| compound | space group | system | theory | remark | result |
|---|---|---|---|---|---|
| orthorhombic FrAgS | Cmcm, #63 | - | PET-MAD-S 1.6+D3(BJ) (machine-learned potential) | doubtful: it relaxed to a cell whose proportions differ from the given one's by over 8% | volume 35 Å³ per atom |
| NbW3 | P42/mmc | neutral Nb vacancy, 32-atom cell, Nb-rich | HSE06 | doubtful: it includes the strain energy of another functional's geometry | defect formation energy 3.5 eV |
| tetragonal Ni₇As₂Te | I4/mmm, #139 | - | PBEsol | - | volume 13 Å³ per atom |
| triclinic Bi₄V₂O₁₁ | P1̄, #2 | W atom occupying a vanadium lattice site, 1 of 4 replaced | LDA | doubtful: it includes the strain energy of another functional's geometry | substitution energy 2.1 eV |
| monoclinic ThSe₂Cl₂ | C2/m, #12 | freestanding sheet, 1 monolayer | vdW-DF-cx | doubtful: it includes the strain energy of another functional's geometry | energy of formation -1.6 eV per atom |
| tetragonal SrMg₄La₅ | P4/mmm, #123 | neutral vacant Mg site (site 1 of 2), supercell of 40 atoms | r²SCAN | - | mean outward shift of the defect site's first shell of neighbours -0.145 Å; largest shift of a host atom 0.208 Å |
| hexagonal NbRuGe | P6̄m2, #187 | (112̄0) slab, 10.6 Å thin film | HSE12 | - | density of states within about 0.2 eV of the Fermi level 0.506 states/eV per atom |
| tetragonal Ba₂CaPd₃Bi₄ | P4̄m2, #115 | neutral vacant Bi site (site 3 of 3), supercell of 30 atoms | r²SCAN | - | mean outward shift of the defect site's first shell of neighbours -0.052 Å; largest shift of a host atom 0.529 Å |
| monoclinic YScTl₂Te₄ | P2/m, #10 | - | r²SCAN | - | lattice constant a 7.555 Å; lattice constant b 4.361 Å; lattice constant c 8.508 Å |
| Hf2ZrS2Se4 | P-3m1 | Ta substituting for Zr, 1 in 4 | HSE06+D3(BJ) | - | theoretical widest gap near the Fermi level 0.203 eV; theoretical gap between filled and empty levels 0.000 eV |
| tetragonal GaAl₂AsSb₂ | I4̄m2, #119 | (1 0 0) slab, 6.4 Å thin film | HISS | - | theoretical band gap 0.7 eV |
| hexagonal In₃P₂As | P6₃mc, #186 | neutral antisite As on the In sublattice (next to 3 As and 1 P), supercell of 36 atoms | HSE06 | - | theoretical widest gap near the Fermi level 0.541 eV; theoretical gap between filled and empty levels 0.541 eV; net spin moment of the cell 0.000 μB; largest spin moment on one atom 0.000 μB |